Calculated properties

According to HSE, K2AgIrCl6 (P-3m1, no. 164) (+0.5% axial strain in the [1-100] direction) has a cell length a of 7.000 Å, a c-axis length of 6.873 Å, a mass per unit volume of 3.378 g/cm3, an average nearest-neighbor distance of 2.575 Å, a shortest Cl–neighbor distance in the first coordination shell of 2.354 Å and a longest Cl–X distance (X = first-shell neighbor) of 2.354 Å. According to GGA-PBEsol, AuIn2 (I4/mcm) has an electronic density of states near the Fermi level (within about 0.2 eV) of 0.365 states/eV per atom. According to GGA-PBEsol, YGaAl2N4 (Pmm2, no. 25) (+2.4% axial strain in the [010] direction) has a total (electronic + ionic) dielectric constant of 11.4. According to PET-OMat-S (machine-learned potential), Pd4GeSi (P4/mmm) has a lowest optical-branch frequency at the BZ center (negative for an imaginary mode) of 102.4 cm⁻¹. At the HSE level, GaAl3BAs5 (R3m, no. 160) (ε_biax = +1.5% in the (0001) plane, all other strains zero) shows a calculated energy gap of 0.85 eV. According to GFN1-xTB (tight binding), Cu2HgBr2ClI (P1) has a calculated energy gap of 2.40 eV. According to TPSS, TiMoN2 (P312, no. 149) has an electronic density of states near the Fermi level (within about 0.4 eV) of 0.328 states/eV per atom. At the GGA-PBEsol level, calcium indium oxide (Cmcm, no. 63) (+1% (100) biaxial strain) shows a strain energy per atom of 2.405 meV per atom and a mean in-plane stress σ∥ (positive = tensile) of 3.027 GPa. According to OFR2, Ir2Si3 (P6_3/mmc, no. 194) has an electronic density of states near the Fermi level (within about 0.2 eV) of 0.307 states/eV per atom. At the GGA-PBEsol level, CrCoPd2 (P4/mmm) (remark: doubtful) shows a net magnetization of 0.31 μB per atom. According to r²SCAN, LaLuNi6Cu4 (P6/mmm, no. 191) has a volume per atom of 13.9 Å3/atom. According to r2SCAN+D3(BJ)-ATM, Rb2TeBr3Cl3 (Cm, no. 8) (remark: doubtful) has an electron effective mass of 0.54 m₀. At the r²SCAN level, Lu2Sc2InN5 (R3m, no. 160) (remark: without LO-TO splitting) shows an ω_max(Γ) of 626 cm⁻¹. According to HSE, CsNbOBrCl3 (P1) (on the lattice of CsVOBrCl3) has a calculated energy gap of 3.40 eV. At the GGA-PBEsol level, Ti5Pb (Cmmm, no. 65) shows a volume per atom of 17.7 Å3/atom. At the r2SCAN+D3(BJ) level, BaTa2As2O11 (R-3m, no. 166) shows a heat of formation of -2.45 eV atom⁻¹.